[ωB97M-V//r2SCAN+rVV10] acetic acid adsorbed on hydroxylated monoclinic HfO2(-111), with 2.3 terminal OH, 2.3 bridging OH and 2.3 H2O per nm², non-dissociative adsorption, θ = 0.76 nm⁻² (remark: not checked against measurements; at best metastable, as a reacted form is lower in r2SCAN+rVV10): adsorption energy (negative if bound) = -1.45 eV
[RPBE//rev-vdW-DF2] acetylacetone (Hacac) adsorbed on the Co(0001) surface, Hacac: acetylacetone (enol) (remark: the same calculation in rev-vdW-DF2 missed its lab check): adsorption energy (negative if bound) = 0.82 eV, formation energy (against CH4(g), H2O(g) and H2(g)) = 6.93 eV